Q: What does HSE06 ΔSCF on r2SCAN+rVV10 geometries give for a surface Zn atom (bonded to 3 O, and to O of the adsorbate; level with the adsorbate-free surface's top heavy atom) beside intact adsorbed MoO2Cl2 on bare wurtzite ZnO(10-10) (coverage 0.75 per nm²) (remark: its lab check passed, but had no case like this; partly dissociated, with a bond stretched by over 18%; its calibration, in a metal, may not carry over; at best metastable, as a reacted form is lower)?
A: The binding energy Eb of the zinc 2p3/2 level with respect to the vacuum level of the surface without adsorbates (calibrated to one measured line) is 1026.38 eV.

Q: What does HSE06 ΔSCF on r2SCAN+rVV10 geometries give for a Zn atom (bonded to 2 O of the surface) of the adsorbed product of the step O-H* + O-Zn(OH)* → (O)2Zn* + H2O (earlier: ZnMe2 binds at O-H and loses Me as CH4, then H2O replaces the grafted group's Me with OH, releasing CH4) on non-crystalline SiO2 carrying 4.1 OH per nm² of surface (surface concentration Γ = 0.69 nm⁻²) (remark: its lab check passed, but had no case like this; one small patch, and a learned potential made the glass; the surface is metastable, as it has a lower form; its calibration, in a metal, may not carry over; the product may have lower forms)?
A: The binding energy Eb of the zinc 2p3/2 level with respect to the vacuum level of the surface without adsorbates (calibrated to one measured line) is 1029.16 eV.